Calculated properties

| Formula | System | Method | Remark | Result |
|---|---|---|---|---|
| amorphous HfO2 with 6.7 OH per nm² | reaction Hf(NMe2)4 → HfC8H24N4(H)* (in which the surface's O-H bond parts, with what it took from the surface in brackets; Hf(NMe2)4 = tetrakis(dimethylamido)hafnium) at a full inhibitor layer of butyl(dimethylamino)dimethylsilane (bound by SiMe2(nBu)(NMe2) + H* → SiC6H15* + C2H7N; 2.5 per nm²), less one molecule per cell,, 1.19 nm² cell, gas at 10 Pa | transition-state theory on r2SCAN+rVV10 | not checked against measurements; one patch of a glass that a learned potential made; the product can fall back, so it assumes a further step that takes 1 s; with estimated vibrations | log10 of the net rate per site in s⁻¹, ignoring competing reactions (150 °C) -3.8; log10 of the net rate per site in s⁻¹, ignoring competing reactions (250 °C) -7.0; log10 of the net rate per site in s⁻¹, ignoring competing reactions (350 °C) -9.2 |
| bare (111) face of copper | reaction [C3H3N2]* + Ru(tmm)(CO)3 → [C3H3N2]Ru(tmm)(CO)2* + CO (Ru(tmm)(CO)3 = tricarbonyl(trimethylenemethane)ruthenium) at a full inhibitor layer of imidazole (bound by imidazole → C3H3N2* + ½ H2; 6.1 per nm²), 1.48 nm² slab cell, gas phase at 10 Pa | transition-state theory on optB88-vdW//r2SCAN+rVV10 | not checked against measurements; from a constrained structure, not a true saddle; the final products' energy is unknown; with estimated vibrations | log10 of the net rate per site in s⁻¹, ignoring competing reactions (150 °C) -29.6; log10 of the net rate per site in s⁻¹, ignoring competing reactions (250 °C) -24.1; log10 of the net rate per site in s⁻¹, ignoring competing reactions (350 °C) -20.4 |
| bare W(110) | reaction C6H6N* + H2O → aniline + OH* at a full inhibitor layer of aniline (bound by aniline → C6H6N* + ½ H2; 2.7 per nm²), 1.48 nm² cell, gas at 10 Pa | transition-state theory on optB88-vdW//r2SCAN+rVV10 | r2SCAN+rVV10 missed its lab check on layers' densities and losses; the loss may only thin the layer | log10 of the net rate per site in s⁻¹, ignoring competing reactions (150 °C) -9.0; log10 of the net rate per site in s⁻¹, ignoring competing reactions (250 °C) -5.9; log10 of the net rate per site in s⁻¹, ignoring competing reactions (350 °C) -3.8; log10 of the net rate per site in s⁻¹, ignoring competing reactions (450 °C) -2.3 |
| bare (100) face of TiN | reaction SiMe2(C2H4CF3)(NMe2) → C7H15F3NSi* + H* (by C-H scission, on the surface's metal atoms; SiMe2(C2H4CF3)(NMe2) = (dimethylamino)dimethyl(3,3,3-trifluoropropyl)silane), 1.16 nm² slab cell, gas phase at 10 Pa | transition-state theory on optB88-vdW//r2SCAN+rVV10 | r2SCAN+rVV10 missed its lab check on sticking probabilities; assumes that the H is carried off | log10 of the net rate per site in s⁻¹, ignoring competing reactions (150 °C) -5.0; log10 of the net rate per site in s⁻¹, ignoring competing reactions (250 °C) -4.8; log10 of the net rate per site in s⁻¹, ignoring competing reactions (350 °C) -4.6; log10 of the net rate per site in s⁻¹, ignoring competing reactions (450 °C) -4.5 |
| a-SiO$_2$ (4.1 OH/nm²) | reaction O-H* + AlH3(NMe3) → O-AlH2(NMe3)* + H2 (AlH3(NMe3) = trihydrido(trimethylamine)aluminium) at a full inhibitor layer of (dimethylamino)trimethylsilane (bound by SiMe3(NMe2) + H* → SiC3H9* + C2H7N; 2.8 per nm²), 1.45 nm² slab cell, gas phase at 10 Pa | transition-state theory on ωB97M-V//r2SCAN+rVV10 | not checked against measurements; one patch of a glass that a learned potential made; the slab has a lower form; with estimated vibrations | log10 of the net rate per site in s⁻¹, ignoring competing reactions (150 °C) -9.7; log10 of the net rate per site in s⁻¹, ignoring competing reactions (250 °C) -8.0; log10 of the net rate per site in s⁻¹, ignoring competing reactions (350 °C) -6.8 |
| bare Ru(0001) | reaction Ru(tmm)(CO)3 → C7H5O3Ru* + H* (by C-H scission; Ru(tmm)(CO)3 = tricarbonyl(trimethylenemethane)ruthenium) at a full inhibitor layer of octylphosphonic acid (bound by OctPO3H2 → PC8H18O3* + ½ H2; 5.7 per nm²), less one molecule per cell,, 1.57 nm² cell, gas at 10 Pa | transition-state theory on r2SCAN+rVV10 | not checked against measurements; from a constrained structure, not a true saddle; the final products' energy is unknown; the reference layer relaxed to a lower form; with estimated vibrations | log10 of the net rate per site in s⁻¹, ignoring competing reactions (150 °C) -34.8; log10 of the net rate per site in s⁻¹, ignoring competing reactions (250 °C) -28.4; log10 of the net rate per site in s⁻¹, ignoring competing reactions (350 °C) -24.0 |